Simulation summary

We ran r2SCAN with independent particles and HSE06's gap on ordered Cs1.5NaLi0.5Sb [P63/mmc] (gap: HSE06, wavelength: 589, thickness: 50) and found that its spread of the absorption onset energy E_onset between polarisations is 0.22 eV, its absorption coefficient at 589 nm is 11.39 per μm, its photovoltaic efficiency limit for an absorber thickness of 50 nm is 12.6 % and its electronic contribution to the relative permittivity at the independent-particle level is 6.34.

We ran r²SCAN on lithium rhodanide [Pmn21] and found that its net magnetic moment μ is 0.00 μ_B/atom.

When PSCl [Cm] is calculated with r2SCAN+D4, the net magnetic moment μ is 0.00 μ_B/atom.

We ran r2SCAN+rVV10 on K2Hf3Se3S3 [Cm] and found that its calculated VBM–CBM gap is 0.00 eV.

When TlIrBr6 [R-3m] is calculated with rev-vdW-DF2, the net magnetic moment μ is 0.00 μ_B/atom.

When SrCu2GeSe4 [Ama2] is calculated with r2SCAN+rVV10, the mh* along the heaviest direction is 2.32 m_e, the separation ΔE between the top valence band and the next lower band at the hole band edge is 0.41 eV, the smallest splitting between the lowest and next conduction bands near the conduction band minimum is 0.89 eV, the closest approach in energy of the top valence band to the next lower band around the VBM is 0.28 eV and the largest effective mass of either carrier type along any direction is 2.32 m_e.

We ran r²SCAN on SrY4As4 [I4/mmm] and found that its cell volume per atom is 28.0 A^3/atom.

We ran r²SCAN on Cs3AgO [Pm-3m] and found that its ρ is 4.31 g/cm3, its E_compound − E_competing phases is 108 meV per atom and its cohesive energy Ec is 2.15 eV/atom.

When SrAs [P63/mmc] is calculated with r2SCAN+rVV10, for the best-conducting or the mean polarisation (remark: above a zero of ε1 at 3.61 eV that is too damped to count), the energy of the lowest-lying plasmon mode for the most conducting or the mean polarization is 6.96 eV.

We ran r²SCAN on TiMo [Pm-3m] and found that its ρ is 7.62 g/cm3, its E_compound − E_competing phases is 115 meV per atom, its cohesive energy Ec is 5.16 eV/atom and its Fermi-level density of states is 1.81 per eV per atom.

When NaLi2PH2 [Pmc21] is calculated with r²SCAN, the cell volume per atom is 13.1 A^3/atom.

We ran r2SCAN+rVV10 on Hg2S2O7 [C2/c] and found that its ρ is 5.86 g/cm3, its E_compound − E_competing phases is 20 meV per atom and its cohesive energy Ec is 3.63 eV/atom.